Relaxed structures from a DFT study of interstitial Au in Al7BN8 (Cm)

They can include metastable forms and reference structures, such as a clean host or a free molecule. Learned potentials proposed many of the starting structures, and made any amorphous part.

A periodic cell (Al42AuB6N48, charge +1), relaxed in HSE06:
97
Lattice="9.7657 0 0.0055 4.8829 -9.1373 0.0027 -0.0177 0 -10.5579" pbc="T T T"
N 3.156 -0.012 -10.552
Al 9.893 -9.12 -10.531
Al 5.011 -6.13 -10.534
N 12.922 -6.1 -10.547
Al 4.91 -3.056 -10.545
N 8.047 -3.056 -10.542
Al 7.37 -4.712 -9.838
Al 7.37 -1.401 -9.837
Al 2.558 -4.594 -9.685
N 10.473 -4.606 -9.706
Al 2.558 -1.518 -9.684
N 10.473 -1.506 -9.706
N 5.511 -7.657 -9.616
Al 7.396 -7.687 -9.634
N 10.394 -7.592 -9.614
Al 12.279 -7.562 -9.631
N 5.507 -4.567 -9.617
N 5.507 -1.545 -9.617
N 8.154 -5.075 -8.162
N 8.154 -1.041 -8.159
Au 7.919 -3.058 -8.025
Al 10.006 -4.699 -7.931
Al 10.007 -1.414 -7.93
N 7.944 -7.875 -7.775
Al 4.964 -7.602 -7.845
Al 9.847 -7.647 -7.843
N 12.826 -7.376 -7.772
N 3.035 -4.67 -7.801
Al 4.933 -4.617 -7.838
Al 4.933 -1.494 -7.837
N 3.035 -1.442 -7.8
N 5.772 -9.105 -6.984
Al 12.279 -8.996 -6.992
Al 7.396 -6.255 -6.996
N 5.565 -6.089 -6.974
N 10.655 -6.143 -6.98
B 12.252 -6.103 -6.978
Al 2.481 -3.057 -6.97
N 10.379 -3.057 -7.022
B 2.488 -0.01 -6.984
N 5.566 -0.022 -6.974
N 5.553 -3.054 -6.775
B 6.924 -3.056 -6.329
N 12.757 -6.082 -5.388
N 2.992 -0.031 -5.394
Al 4.878 -6.101 -5.261
N 8.003 -6.1 -5.263
Al 9.886 -6.108 -5.258
Al 9.756 -3.057 -5.276
Al 0.12 -0.004 -5.264
Al 4.879 -0.011 -5.261
N 8.003 -0.012 -5.262
N 3.021 -3.056 -5.212
N 7.759 -3.057 -5.169
Al 4.832 -3.055 -5.044
N 5.501 -7.602 -4.363
Al 7.38 -7.618 -4.379
N 10.383 -7.647 -4.361
Al 12.262 -7.632 -4.376
N 10.335 -4.557 -4.359
N 10.335 -1.555 -4.36
Al 7.332 -4.702 -4.252
Al 2.448 -4.567 -4.341
N 5.462 -4.619 -4.299
Al 2.447 -1.546 -4.341
N 5.462 -1.492 -4.298
Al 7.332 -1.411 -4.251
N 12.81 -7.735 -2.555
Al 4.962 -7.636 -2.588
Al 9.845 -7.614 -2.585
N 7.928 -7.516 -2.558
Al 9.848 -4.598 -2.568
Al 9.848 -1.514 -2.568
N 7.933 -4.739 -2.483
Al 4.947 -4.586 -2.522
N 3.037 -4.443 -2.514
N 3.036 -1.67 -2.514
Al 4.947 -1.526 -2.522
N 7.934 -1.375 -2.482
N 10.613 -3.056 -1.759
N 10.605 -9.127 -1.724
B 12.249 -9.079 -1.734
B 7.367 -6.17 -1.738
N 5.722 -6.122 -1.727
N 10.447 -6.111 -1.727
Al 12.28 -6.103 -1.705
B 2.478 -3.056 -1.736
N 5.572 -3.056 -1.703
Al 7.409 -3.056 -1.721
N 0.681 0 -1.732
Al 2.514 -0.009 -1.71
N 12.777 -9.049 -0.234
N 7.894 -6.202 -0.238
N 3.045 -3.056 -0.154
Al 9.8 -6.11 -0.009
Al 9.973 -3.056 -0.001
Al 0.035 -0.002 -0.015

A periodic cell (Al42AuB6N48, net moment 1 μB), relaxed in HSE06:
97
Lattice="9.7657 0 0.0055 4.8829 -9.1373 0.0027 -0.0177 0 -10.5579" pbc="T T T"
Al 9.911 -9.121 -10.526
Al 5.026 -6.132 -10.526
Al 9.774 -6.105 -10.549
N 12.935 -6.112 -10.543
Al 4.928 -3.058 -10.541
Al 0.002 -0.014 -10.547
N 3.172 -0.004 -10.549
Al 7.391 -4.689 -9.822
Al 7.391 -1.419 -9.827
Al 2.577 -4.597 -9.684
N 10.502 -4.602 -9.723
Al 2.583 -1.52 -9.685
N 10.512 -1.518 -9.727
N 5.521 -7.66 -9.613
Al 7.408 -7.675 -9.626
N 10.406 -7.592 -9.612
Al 12.295 -7.583 -9.621
N 5.515 -4.567 -9.609
N 5.516 -1.547 -9.611
N 8.269 -0.88 -8.279
N 8.236 -5.175 -8.241
Au 7.946 -3.041 -7.961
Al 10.027 -1.407 -7.954
Al 10.017 -4.697 -7.949
N 7.95 -7.894 -7.763
Al 4.957 -7.622 -7.845
Al 9.849 -7.636 -7.842
N 12.823 -7.347 -7.755
N 3.035 -4.663 -7.798
Al 4.937 -4.606 -7.821
Al 4.944 -1.516 -7.822
N 3.039 -1.447 -7.796
N 5.788 -9.112 -6.974
Al 12.299 -9.005 -7.024
Al 7.411 -6.248 -7.021
N 5.574 -6.095 -6.98
N 10.662 -6.135 -6.973
B 12.253 -6.093 -6.974
Al 2.483 -3.055 -6.958
N 10.378 -3.054 -7.017
B 2.494 -0.016 -6.98
N 5.579 -0.025 -6.981
N 5.458 -3.064 -6.735
B 6.866 -3.014 -6.332
N 12.757 -6.075 -5.38
N 2.996 -0.037 -5.386
Al 4.878 -6.104 -5.266
N 7.994 -6.098 -5.272
Al 9.876 -6.104 -5.263
Al 9.713 -3.055 -5.277
Al 0.114 -0.01 -5.268
Al 4.881 -0.014 -5.267
N 7.997 -0.017 -5.276
N 2.99 -3.057 -5.187
N 7.712 -3.06 -5.127
Al 4.802 -3.063 -5.02
N 5.498 -7.608 -4.364
Al 7.378 -7.619 -4.387
N 10.38 -7.645 -4.365
Al 12.26 -7.633 -4.389
N 10.317 -4.556 -4.356
N 10.321 -1.555 -4.354
Al 7.315 -4.697 -4.256
N 5.443 -4.631 -4.287
Al 12.195 -4.57 -4.325
Al 2.432 -1.544 -4.331
N 5.446 -1.489 -4.291
Al 7.32 -1.417 -4.257
N 12.804 -7.732 -2.567
Al 4.956 -7.639 -2.586
Al 9.839 -7.614 -2.587
N 7.922 -7.52 -2.564
Al 9.836 -4.603 -2.563
Al 9.838 -1.512 -2.562
N 7.923 -4.75 -2.489
Al 4.936 -4.593 -2.515
N 3.027 -4.447 -2.505
N 3.027 -1.668 -2.505
Al 4.936 -1.523 -2.518
N 7.925 -1.367 -2.493
N 10.61 -3.058 -1.76
N 10.597 -9.127 -1.729
B 12.247 -9.084 -1.744
B 7.365 -6.166 -1.739
N 5.716 -6.125 -1.726
N 10.44 -6.116 -1.72
Al 12.275 -6.111 -1.695
B 2.476 -3.058 -1.729
N 5.567 -3.057 -1.71
Al 7.405 -3.057 -1.741
N 0.673 0.001 -1.721
Al 2.508 -0.006 -1.699
N 12.764 -9.057 -0.263
N 7.885 -6.193 -0.252
N 3.067 -3.059 -0.157
N 8.067 -3.055 -0.019
Al 9.971 -3.058 0.002

A periodic cell (Al42AuB6N48, charge -1), relaxed in HSE06:
97
Lattice="9.7657 0 0.0055 4.8829 -9.1373 0.0027 -0.0177 0 -10.5579" pbc="T T T"
Al 9.709 -6.097 -10.529
N 12.814 -6.115 -10.469
N 7.791 -5.936 -10.516
Al 9.824 -3.075 -10.504
Al 4.82 -3.042 -10.532
N 7.95 -3.009 -10.476
Al -0.007 -0.013 -10.549
Al 4.993 -0.02 -10.533
Al 4.908 -6.054 -10.449
Al 7.338 -7.634 -9.696
Al 2.46 -1.547 -9.668
N 5.461 -7.632 -9.646
N 10.328 -7.608 -9.619
Al 12.212 -7.61 -9.6
N 10.324 -4.61 -9.594
Al 12.2 -4.626 -9.577
N 5.431 -4.515 -9.564
N 5.464 -1.547 -9.602
Al 7.34 -1.53 -9.588
N 10.348 -1.523 -9.634
Al 7.307 -4.446 -9.515
N 7.886 -7.743 -7.876
Al 4.928 -7.622 -7.859
Al 9.797 -1.563 -7.856
N 3.006 -1.454 -7.875
Al 9.801 -7.659 -7.832
N 12.775 -7.501 -7.764
Al 4.91 -4.584 -7.798
Al 9.812 -4.571 -7.813
N 7.887 -1.667 -7.755
Al 4.926 -1.522 -7.824
N 2.998 -4.723 -7.75
N 7.896 -4.413 -7.715
B 2.425 -0.076 -7.121
N 0.774 -0.03 -7.072
N 5.533 -6.114 -6.984
Al 7.374 -6.112 -6.994
N 10.571 -6.107 -7
B 12.21 -6.098 -6.971
N 5.686 -3.061 -6.974
N 10.407 -3.054 -6.965
B 7.324 -3.062 -6.935
Al 2.481 -3.045 -6.949
N 5.506 -0.019 -6.948
Al 7.343 -0.017 -6.939
N 2.92 -0.1 -5.706
N 12.77 -6.082 -5.398
N 7.86 -3.078 -5.357
Al 4.893 -6.106 -5.259
Al 0.14 -0.062 -5.279
N 8.012 -6.157 -5.246
Al 9.906 -6.127 -5.241
Al 5.004 -3.071 -5.224
Al 9.761 -3.061 -5.241
N 3.125 -3.049 -5.222
Al 4.795 -0.032 -5.18
N 8.045 -0.048 -5.245
Al 7.377 -7.812 -4.616
Al 12.368 -7.656 -4.389
N 5.498 -7.637 -4.368
N 10.53 -7.647 -4.434
N 5.479 -4.622 -4.312
Al 7.359 -4.636 -4.314
N 10.339 -4.576 -4.324
Al 2.467 -4.548 -4.343
N 5.524 -1.553 -4.346
N 10.41 -1.569 -4.331
Al 2.563 -1.496 -4.295
Al 7.377 -1.514 -4.329
N 8.455 -9.028 -3.346
Al 10.133 -7.817 -2.672
Al 9.85 -1.57 -2.563
Al 4.819 -1.474 -2.612
N 12.837 -7.76 -2.493
Al 5.017 -7.608 -2.543
N 2.966 -4.562 -2.497
Al 9.786 -4.629 -2.539
Al 4.86 -4.481 -2.547
N 7.957 -1.358 -2.483
N 7.861 -4.487 -2.445
N 2.936 -2.034 -2.422
Au 7.837 -7.211 -2.348
Al 2.506 -0.379 -1.757
N 10.386 -6.188 -1.71
Al 12.251 -6.158 -1.657
B 2.398 -3.221 -1.691
N 10.524 -3.14 -1.682
N 5.482 -2.98 -1.691
N 5.828 -0.088 -1.671
B 7.398 -0.054 -1.673
N 0.683 -0.043 -1.713
N 5.564 -5.929 -1.619
Al 7.315 -2.905 -1.644
B 7.152 -5.631 -1.458
N 2.943 -3.131 -0.067
N 7.893 -0.005 -0.071
N 3.125 -0.041 -0.029

A periodic cell (Al42AuB6N48, charge -2, net moment 1 μB), relaxed in HSE06 with forces of up to 0.13 eV/Å left:
97
Lattice="9.7657 0 0.0055 4.8829 -9.1373 0.0027 -0.0177 0 -10.5579" pbc="T T T"
Al 9.875 -9.134 -10.535
Al 9.7 -6.083 -10.543
Al 9.885 -3.051 -10.532
Al 4.873 -3.044 -10.547
N 8.016 -3.009 -10.525
N 7.763 -6.053 -10.389
N 12.757 -6.097 -10.444
Al 4.823 -6.086 -10.347
Al 2.494 -1.519 -9.684
Al 7.375 -1.52 -9.652
N 5.447 -7.656 -9.59
Al 7.324 -7.688 -9.612
N 10.322 -7.594 -9.618
Al 12.198 -7.601 -9.583
Al 2.438 -4.587 -9.591
N 10.336 -4.59 -9.611
N 5.429 -4.518 -9.561
Al 7.316 -4.447 -9.581
N 5.491 -1.536 -9.631
N 10.386 -1.504 -9.636
Al 9.828 -1.561 -7.858
Al 4.95 -1.522 -7.853
N 3.032 -1.446 -7.867
N 7.906 -7.794 -7.817
Al 9.82 -7.656 -7.833
Al 4.941 -7.638 -7.813
N 12.793 -7.502 -7.754
N 3.022 -4.717 -7.761
Al 4.93 -4.575 -7.796
Al 9.824 -4.554 -7.829
N 7.91 -4.406 -7.791
N 7.915 -1.633 -7.832
B 2.468 -0.086 -7.067
N 5.566 -6.107 -6.987
Al 7.406 -6.096 -7.036
N 10.607 -6.108 -7.034
B 12.245 -6.109 -6.985
Al 2.494 -3.052 -6.954
N 5.689 -3.045 -7.009
B 7.352 -3.031 -7.017
N 10.422 -3.05 -6.957
N 0.81 -0.039 -7.029
N 5.54 -0.024 -6.97
Al 7.378 -0.036 -6.937
N 7.844 -3.034 -5.563
N 2.98 -0.123 -5.621
N 12.841 -6.109 -5.417
Al 4.954 -6.112 -5.252
N 8.069 -6.134 -5.316
Al 9.966 -6.123 -5.276
N 3.197 -3.053 -5.252
Al 0.156 -0.066 -5.252
Al 5.074 -3.054 -5.228
Al 9.731 -3.089 -5.203
N 8.065 -0.079 -5.232
Al 4.876 -0.017 -5.213
Al 7.411 -7.771 -4.598
N 10.565 -7.644 -4.453
Al 12.397 -7.669 -4.384
N 5.531 -7.638 -4.351
Al 2.58 -4.567 -4.383
Al 7.446 -4.556 -4.423
N 10.514 -4.6 -4.428
N 5.546 -4.62 -4.304
Al 2.555 -1.558 -4.328
Al 7.454 -1.594 -4.274
N 10.428 -1.578 -4.329
N 5.553 -1.521 -4.327
N 8.405 -8.598 -3.183
N 8.351 -3.665 -3.106
Al 10.081 -7.76 -2.687
Al 9.926 -4.49 -2.664
Al 9.801 -1.593 -2.566
Al 4.932 -1.483 -2.576
N 12.837 -7.688 -2.504
Al 4.996 -7.612 -2.528
Au 7.867 -6.625 -2.48
N 3.035 -4.495 -2.512
Al 4.935 -4.521 -2.524
N 3.044 -1.883 -2.463
N 7.929 -1.222 -2.405
Al 2.54 -0.212 -1.792
B 12.275 -9.133 -1.662
N 10.385 -6.103 -1.733
Al 12.264 -6.093 -1.663
B 2.483 -3.111 -1.711
N 10.668 -3.067 -1.68
N 5.55 -2.999 -1.705
Al 7.402 -2.972 -1.72
N 0.705 -0.023 -1.727
N 5.808 -0.022 -1.667
N 5.421 -6.025 -1.5
B 6.894 -5.614 -1.117
N 12.784 -9.096 -0.062
N 3.006 -3.089 -0.081
Al 0.022 -0.004 -0.004
N 3.129 -0.003 -0.035

A periodic cell (Al42AuB6N48, charge -3), relaxed in HSE06 with forces of up to 0.13 eV/Å left:
97
Lattice="9.7657 0 0.0055 4.8829 -9.1373 0.0027 -0.0177 0 -10.5579" pbc="T T T"
Al 9.883 -9.132 -10.537
Al 9.724 -6.08 -10.537
N 8.056 -2.97 -10.491
Al 9.9 -3.044 -10.52
Al 4.859 -6.08 -10.39
N 7.825 -6.075 -10.382
N 12.78 -6.097 -10.445
Al 7.32 -4.454 -9.66
Al 2.501 -1.52 -9.674
Al 7.377 -1.513 -9.654
Al 7.34 -7.684 -9.629
N 5.459 -7.65 -9.603
N 10.34 -7.597 -9.614
Al 12.213 -7.597 -9.583
Al 2.457 -4.589 -9.587
N 10.361 -4.587 -9.604
N 5.424 -4.516 -9.57
N 5.491 -1.53 -9.625
N 10.402 -1.492 -9.625
Al 9.824 -1.558 -7.855
N 3.033 -1.442 -7.858
N 7.909 -7.794 -7.824
Al 9.825 -7.655 -7.836
Al 4.949 -7.633 -7.823
N 3.03 -4.716 -7.751
Al 4.94 -4.573 -7.806
Al 9.817 -4.546 -7.835
N 7.902 -4.401 -7.819
N 7.913 -1.623 -7.828
Al 4.951 -1.517 -7.849
N 12.8 -7.5 -7.749
Al 7.407 -6.088 -7.055
B 2.468 -0.072 -7.063
N 5.566 -6.105 -6.989
N 10.607 -6.105 -7.036
B 12.248 -6.105 -6.983
N 5.685 -3.042 -7.013
B 7.351 -3.035 -7.028
N 0.806 -0.034 -7.028
N 5.539 -0.019 -6.963
Al 2.493 -3.049 -6.947
N 10.418 -3.046 -6.949
Al 7.379 -0.036 -6.927
N 7.837 -3.042 -5.576
N 2.973 -0.102 -5.623
N 12.843 -6.111 -5.415
Al 4.958 -6.109 -5.25
N 8.071 -6.129 -5.334
Al 9.964 -6.117 -5.279
Al 9.718 -3.087 -5.185
N 3.194 -3.044 -5.246
Al 5.073 -3.048 -5.23
Al 0.154 -0.066 -5.245
N 8.059 -0.082 -5.221
Al 4.867 -0.019 -5.204
Al 7.425 -7.748 -4.57
Al 12.387 -7.673 -4.374
N 5.536 -7.636 -4.356
N 10.551 -7.638 -4.45
Al 2.583 -4.563 -4.381
Al 7.452 -4.562 -4.433
N 10.52 -4.6 -4.431
N 5.55 -4.612 -4.305
N 10.428 -1.575 -4.322
Al 2.557 -1.537 -4.312
N 5.553 -1.521 -4.331
Al 7.454 -1.615 -4.235
N 8.41 -8.678 -3.195
N 8.37 -3.636 -3.147
Al 10.053 -7.739 -2.683
Al 9.92 -4.5 -2.667
Al 9.755 -1.619 -2.56
Al 4.909 -1.448 -2.584
N 12.839 -7.689 -2.511
Al 4.992 -7.617 -2.533
N 3.024 -4.495 -2.514
Al 4.928 -4.501 -2.517
N 3.018 -1.904 -2.458
Au 7.812 -6.729 -2.38
N 7.905 -1.246 -2.389
Al 2.521 -0.243 -1.787
N 10.401 -6.095 -1.73
Al 12.278 -6.097 -1.666
Al 7.352 -3.214 -1.656
B 2.469 -3.122 -1.718
N 10.656 -3.079 -1.676
N 5.499 -2.952 -1.715
N 0.691 -0.038 -1.729
N 5.802 0 -1.669
B 7.382 -0.022 -1.669
N 5.414 -6.023 -1.554
B 6.934 -5.418 -1.187
N 12.785 -9.09 -0.054
N 3.002 -3.089 -0.068
Al 4.885 -3.034 0.003
Al 0.02 -0.006 -0.006
N 3.136 -0.014 -0.037

A periodic cell (Al42AuB6N48, charge +3), relaxed in HSE06 with forces of up to 0.18 eV/Å left:
97
Lattice="9.7657 0 0.0055 4.8829 -9.1373 0.0027 -0.0177 0 -10.5579" pbc="T T T"
N 12.881 -6.096 -10.519
Al 4.834 -3.039 -10.545
N 8.018 -3.041 -10.542
Al 9.89 -3.026 -10.543
Al 7.368 -4.62 -9.891
Al 7.376 -7.679 -9.786
N 5.539 -7.647 -9.734
N 10.379 -7.601 -9.657
Al 12.269 -7.624 -9.708
N 10.311 -4.604 -9.656
Al 12.175 -4.63 -9.678
N 5.482 -4.537 -9.668
N 5.492 -1.557 -9.625
Al 7.361 -1.582 -9.627
Al 2.475 -1.501 -9.638
N 10.35 -1.491 -9.605
N 7.68 -4.754 -8.053
Al 9.673 -7.745 -7.977
N 13.093 -7.558 -7.964
Al 9.561 -4.522 -7.973
N 7.748 -7.921 -7.867
Al 5.277 -7.777 -7.941
Al 5.832 -4.477 -7.866
Al 4.928 -1.488 -7.878
N 2.901 -4.925 -7.75
Al 9.838 -1.58 -7.838
N 3.027 -1.483 -7.781
N 7.909 -1.612 -7.715
B 3.742 -6.136 -7.58
N 5.144 -6.061 -7.078
N 9.737 -6.126 -7.053
N 10.459 -9.089 -7.049
Al 12.317 -9.031 -6.996
Al 7.764 -6.265 -7.024
Al 2.465 -3.121 -6.971
N 10.366 -3.149 -7.031
N 0.85 -0.118 -6.963
B 2.44 -0.117 -6.993
N 5.774 -2.884 -6.913
B 7.243 -2.569 -6.731
Au 11.605 -6.167 -6.301
N 7.89 -9.134 -5.426
N 7.856 -2.932 -5.393
Al 9.783 -9.09 -5.332
Al 9.764 -3.006 -5.282
N 12.882 -9.083 -5.247
N 7.696 -6.057 -5.21
Al 4.997 -6.048 -5.162
N 3.076 -3.061 -5.25
Al 4.938 -2.98 -5.212
Al 0.108 -0.013 -5.241
Al 9.507 -5.985 -5.082
N 12.947 -6.038 -4.819
N 10.462 -7.49 -4.517
Al 7.303 -7.649 -4.35
Al 2.496 -1.535 -4.364
N 10.386 -1.541 -4.355
N 5.479 -1.417 -4.355
N 5.471 -7.628 -4.334
N 5.476 -4.479 -4.322
Al 7.294 -4.484 -4.323
N 10.291 -4.507 -4.328
Al 7.36 -1.409 -4.303
Al 12.369 -7.678 -4.175
Al 2.461 -4.442 -4.18
Al 9.864 -7.583 -2.579
N 7.962 -7.512 -2.588
Al 4.944 -1.515 -2.571
Al 9.86 -1.508 -2.575
Al 4.976 -7.635 -2.54
N 7.905 -4.679 -2.524
Al 4.948 -4.515 -2.541
Al 9.81 -4.539 -2.527
N 3.041 -1.667 -2.525
N 7.939 -1.372 -2.508
N 12.824 -7.787 -2.393
N 3.032 -4.374 -2.408
N 10.614 -9.112 -1.768
N 5.712 -6.076 -1.763
B 7.348 -6.08 -1.774
N 10.449 -6.074 -1.75
Al 12.283 -6.077 -1.687
B 2.456 -3.047 -1.686
N 5.545 -3.007 -1.693
Al 7.379 -3 -1.703
N 10.598 -3.028 -1.721
N 0.693 -0.01 -1.718
Al 2.528 -0.026 -1.727
B 7.37 -0.004 -1.684
N 7.895 -6.149 -0.262
N 2.956 -3.053 -0.069
N 7.863 -0.046 -0.113
Al 5.005 -6.088 0.002
Al 9.78 -6.112 -0.041
N 3.179 -0.05 -0.008
Al 5.047 -0.027 -0.015
Al 9.765 -0.022 -0.018

A periodic cell (Al42AuB6N48, charge -5), relaxed in HSE06 with forces of up to 0.20 eV/Å left:
97
Lattice="9.7657 0 0.0055 4.8829 -9.1373 0.0027 -0.0177 0 -10.5579" pbc="T T T"
N 12.761 -6.1 -10.5
N 8.032 -2.975 -10.477
Al 9.872 -3.023 -10.52
Al 4.979 -0.014 -10.537
Al 4.835 -6.076 -10.389
N 7.854 -6.092 -10.329
Al 2.451 -4.577 -9.652
Al 7.304 -4.474 -9.676
Al 2.49 -1.509 -9.651
Al 7.335 -7.682 -9.61
N 5.457 -7.641 -9.596
N 10.338 -7.615 -9.634
Al 12.211 -7.615 -9.645
N 10.353 -4.574 -9.633
N 5.414 -4.521 -9.555
N 5.479 -1.544 -9.61
Al 7.367 -1.522 -9.623
N 10.389 -1.482 -9.611
Al 9.814 -7.658 -7.854
Al 9.8 -4.545 -7.862
N 7.9 -7.812 -7.807
Al 4.937 -7.622 -7.813
N 12.79 -7.522 -7.84
N 3.016 -4.694 -7.843
Al 4.928 -4.581 -7.79
N 7.888 -4.391 -7.812
N 7.904 -1.621 -7.797
Al 9.817 -1.553 -7.838
Al 4.943 -1.519 -7.832
N 3.025 -1.445 -7.833
N 10.572 -6.103 -7.099
B 12.249 -6.103 -7.094
N 5.558 -6.105 -6.956
Al 7.397 -6.088 -7.035
N 10.416 -3.056 -6.955
N 5.687 -3.038 -7.004
B 7.358 -3.022 -7.013
B 2.473 -0.084 -7.041
N 0.806 -0.035 -7.022
N 5.538 -0.011 -6.96
Al 12.265 -9.13 -6.908
Al 2.495 -3.09 -6.935
N 12.793 -6.11 -5.681
N 7.854 -3.02 -5.553
N 2.981 -0.121 -5.599
N 8.106 -6.132 -5.332
Al 10.017 -6.115 -5.3
Al 9.758 -9.128 -5.176
Al 4.86 -6.109 -5.168
N 3.199 -3.106 -5.225
Al 5.074 -3.05 -5.224
Al 9.736 -3.109 -5.171
Al 0.158 -0.059 -5.239
N 8.065 -0.014 -5.197
Al 7.446 -7.743 -4.555
N 10.602 -7.622 -4.452
N 5.581 -7.659 -4.366
Al 7.47 -4.564 -4.435
N 10.574 -4.609 -4.44
Al 12.465 -7.5 -4.31
Al 2.662 -4.736 -4.318
N 5.593 -4.585 -4.323
Al 2.544 -1.595 -4.32
Al 7.443 -1.551 -4.252
N 10.418 -1.584 -4.323
N 5.545 -1.51 -4.331
N 8.479 -8.61 -3.202
N 8.412 -3.75 -3.117
Al 10.142 -7.754 -2.678
Al 10.016 -4.486 -2.667
Al 4.903 -7.561 -2.576
Al 4.843 -4.547 -2.564
Al 4.909 -1.477 -2.571
N 3.01 -1.817 -2.455
Al 9.759 -1.589 -2.55
N 12.76 -7.906 -2.373
Au 7.852 -6.701 -2.356
N 2.96 -4.323 -2.396
N 7.894 -1.339 -2.387
Al 12.355 -6.104 -1.808
Al 2.524 -0.151 -1.807
N 5.561 -9.131 -1.74
N 10.437 -6.1 -1.744
Al 7.354 -3.252 -1.671
B 2.466 -3.044 -1.69
N 5.488 -3.001 -1.729
N 10.642 -3.017 -1.652
B 7.386 -0.075 -1.66
N 5.78 -0.059 -1.646
N 5.394 -6.009 -1.539
B 6.899 -5.434 -1.185
Al 4.897 -9.13 -0.008
Al 9.756 -6.088 0.002
N 3 -3.038 -0.046
Al 4.879 -3.049 -0.005
N 3.116 -0.009 -0.022
N 7.904 -0.005 -0.028

A periodic cell (Al42AuB6N48, charge -4, net moment 1 μB), relaxed in HSE06:
97
Lattice="9.7657 0 0.0055 4.8829 -9.1373 0.0027 -0.0177 0 -10.5579" pbc="T T T"
Al 4.858 -3.03 -10.553
Al 9.88 -9.127 -10.53
Al 9.706 -6.082 -10.494
N 8.048 -2.959 -10.503
Al 9.895 -3.048 -10.514
Al 4.858 -6.08 -10.386
N 7.798 -6.072 -10.382
N 12.778 -6.097 -10.433
Al 7.313 -4.44 -9.655
Al 2.493 -1.527 -9.668
Al 7.37 -1.503 -9.65
N 5.455 -7.656 -9.614
Al 7.335 -7.698 -9.626
N 10.348 -7.605 -9.61
Al 12.217 -7.599 -9.561
Al 2.461 -4.59 -9.565
N 10.366 -4.579 -9.601
N 5.419 -4.509 -9.579
N 5.483 -1.529 -9.624
N 10.392 -1.496 -9.622
N 3.016 -1.492 -7.857
N 7.834 -7.934 -7.826
Al 4.991 -7.642 -7.818
Al 9.75 -7.545 -7.836
Al 9.744 -4.656 -7.837
Al 4.981 -4.563 -7.799
N 7.826 -4.274 -7.819
N 7.894 -1.578 -7.83
Al 9.802 -1.589 -7.846
Al 4.928 -1.484 -7.844
N 12.848 -7.496 -7.744
N 3.075 -4.722 -7.745
Al 7.511 -6.088 -7.145
B 2.446 -0.109 -7.073
N 10.402 -9.101 -6.981
N 5.631 -6.104 -7.003
N 10.74 -6.106 -6.991
B 12.303 -6.104 -6.964
N 10.396 -3.103 -6.969
N 5.663 -3.001 -7.004
B 7.327 -2.994 -7.036
N 0.784 -0.073 -7.018
Al 12.248 -9.132 -6.931
Al 2.479 -3.088 -6.95
N 7.83 -3.013 -5.568
N 2.967 -0.126 -5.617
N 8.096 -6.13 -5.354
N 12.9 -6.109 -5.386
Al 5.007 -6.108 -5.265
Al 9.995 -6.118 -5.287
N 3.184 -3.054 -5.239
Al 9.72 -3.099 -5.202
Al 5.062 -3.04 -5.232
Al 0.143 -0.073 -5.248
N 8.049 -0.07 -5.218
Al 4.868 -0.005 -5.224
Al 7.437 -7.75 -4.591
Al 7.464 -4.555 -4.454
Al 12.399 -7.66 -4.369
N 5.548 -7.644 -4.359
N 10.561 -7.635 -4.432
Al 2.594 -4.573 -4.373
N 10.53 -4.605 -4.418
N 5.564 -4.603 -4.306
N 10.413 -1.585 -4.324
Al 2.542 -1.547 -4.323
N 5.538 -1.509 -4.334
Al 7.439 -1.598 -4.248
N 8.419 -8.671 -3.196
N 8.38 -3.653 -3.143
Al 10.055 -7.733 -2.671
Al 9.928 -4.507 -2.658
Al 9.745 -1.634 -2.563
Al 4.905 -1.44 -2.584
N 12.84 -7.686 -2.505
Al 4.995 -7.617 -2.535
N 3.028 -4.493 -2.506
Al 4.935 -4.503 -2.517
N 3.015 -1.898 -2.466
Au 7.811 -6.721 -2.393
N 7.9 -1.248 -2.402
Al 2.518 -0.239 -1.795
N 10.399 -6.096 -1.706
Al 12.281 -6.095 -1.651
Al 7.347 -3.226 -1.663
B 2.47 -3.119 -1.716
N 10.658 -3.08 -1.671
N 5.495 -2.947 -1.716
N 0.684 -0.046 -1.734
N 5.801 0 -1.665
B 7.38 -0.026 -1.667
N 5.406 -6.025 -1.553
B 6.925 -5.424 -1.193
N 12.782 -9.087 -0.062
N 2.996 -3.091 -0.073
Al 0.014 -0.011 -0.006
N 3.132 -0.025 -0.046
